Computed values

| Crystal | Symmetry | System | Theory | Result |
|---|---|---|---|---|
| Ta₂Nb₃C₂N₃ | Amm2, no. 38 | +3.6% equibiaxial strain in (001), other strain components zero | r2SCAN | mean distance to the nearest neighbour 2.277 Å; shortest distance from N to its first shell of neighbours 2.248 Å; longest distance from N to its first shell of neighbours 2.323 Å |
| Ru₅Rh | P3̄m1, no. 164 | +2.4% equibiaxial strain in (0001), other strain components zero | PBE | mean distance to the nearest neighbour 2.669 Å; shortest distance from Rh to its first shell of neighbours 2.721 Å; longest distance from Rh to its first shell of neighbours 2.788 Å |
| cesium hexafluorobromate | R3̄, no. 148 | ε = -2.25% along [0001], all other strain components zero | PBEsol | mean distance to the nearest neighbour 2.038 Å; shortest distance from Cs to its first shell of neighbours 3.138 Å; longest distance from Cs to its first shell of neighbours 3.191 Å |
| MoCoSiGe | Pmm2, no. 25 | in the unit cell of MoRuSiGe | PBE | mean distance to the nearest neighbour 2.560 Å; mean distance from the Co site to its 14 nearest neighbours 2.792 Å |
| MnCoPt₆ | P4mm, no. 99 | ε = +1.5% along [100], all other strain components zero | PBEsol | mean distance to the nearest neighbour 2.713 Å; shortest distance from Co to its first shell of neighbours 2.689 Å; longest distance from Co to its first shell of neighbours 2.750 Å |
| CuSnO₂ | P4mm, no. 99 | -3.6% equibiaxial strain in (001), other strain components zero | PBE+D3(BJ) | mean distance to the nearest neighbour 1.981 Å; shortest distance from O to its first shell of neighbours 1.897 Å; longest distance from O to its first shell of neighbours 1.897 Å |
| ordered W₀.₅Mo₀.₅Se₂ | Pmmn, no. 59 | ε = +1% along [010], all other strain components zero | PBE+D3(BJ) | mean distance to the nearest neighbour 2.530 Å; shortest distance from Mo to its first shell of neighbours 2.529 Å; longest distance from Mo to its first shell of neighbours 2.533 Å |
| ordered MoSe₀.₅Te₁.₅ | - | ultrathin sheet | PBEsol | mean distance to the nearest neighbour 2.613 Å; height between the outermost atoms 3.684 Å; lattice constant a 3.434 Å; lattice constant b 5.941 Å; mean distance from the Mo site to its 6 nearest neighbours 2.660 Å |
| ZrMoO₄ | P2₁, no. 4 | ε = +4.5% along [001], all other strain components zero | PBEsol | mean distance to the nearest neighbour 2.062 Å; shortest distance from Mo to its first shell of neighbours 1.996 Å; longest distance from Mo to its first shell of neighbours 2.206 Å |
| KYS2 | R-3m | on the lattice of KBiS2 | PBE | mean distance to the nearest neighbour 2.933 Å; mean distance from the Y site to its 6 nearest neighbours 2.810 Å |
| ordered Si₀.₅Ge₀.₅ | Cm, no. 8 | +1.5% shear deformation between [010] and [001] | PBE | mean distance to the nearest neighbour 2.405 Å; shortest distance from Si to its first shell of neighbours 2.364 Å; longest distance from Si to its first shell of neighbours 2.438 Å |
| Te₃MoO₁₂ | P4mm, no. 99 | in the unit cell of W₃MoO₁₂ | r2SCAN | mean distance to the nearest neighbour 1.863 Å; mean distance from the Te site to its 5 nearest neighbours 1.887 Å |